Compound, System, Method, Remark, Relative energy (rutile = 0) [meV per formula unit]
brookite SnO2, zero applied stress, r²SCAN+rVV10, this method missed its lab check; the brookite cell's phonons weren't tested, 205.2